Simulation summary

La2Cu6P3 (P-62m), (10-10) surface, 12.4 Å film by r²SCAN+SOC (remark: doubtful) → density of states within about 0.2 eV of the Fermi level 0.353 states/eV per atom
Tc<sub>2</sub>P<sub>3</sub> (C2/m) by vdW-DF2 → density of states within about 0.2 eV of the Fermi level 0.297 states/eV per atom
ScHfAg(001) surface (Pnma), 12.1 Å film by r²SCAN+D3(BJ)-ATM → density of states within about 0.2 eV of the Fermi level 1.482 states/eV per atom
FeSi<sub>2</sub>, (110) film, about 8 Å thick, with Mn for the outermost Fe by GAM (remark: doubtful) → density of states within about 0.2 eV of the Fermi level 0.614 states/eV per atom, spin polarisation near the Fermi level 15.26 %, largest spin moment on one atom 3.079 μB
LaRhSi2 (Cmcm), (001) surface, 4.2 Å film by PBEsol → density of states within about 0.2 eV of the Fermi level 0.889 states/eV per atom
Sc3AsS2 (P-3m1), (10-10) surface, 12.9 Å film by PBEsol → density of states within about 0.2 eV of the Fermi level 0.487 states/eV per atom
Zr<sub>2</sub>N(001) surface (I4<sub>1</sub>/amd), 7.1 Å film by PBEsol → density of states within about 0.2 eV of the Fermi level 0.557 states/eV per atom
TiNb2Mo3 (Amm2), (110) surface, 7.8 Å film by HSE06 → density of states within about 0.2 eV of the Fermi level 0.873 states/eV per atom